Crystal; Case; Functional; Remark; Thermodynamic threshold (T = 0 K) [eV]
the gas-phase ion-pair formation e⁻ + OCH2CF3 → CF3CH2⁺ (rearranged) + O⁻ + e⁻; parent molecule: 2,2,2-trifluoroethoxyl radical; CCSD(T)//ωB97X-D3(BJ); not checked against measurements; 11.45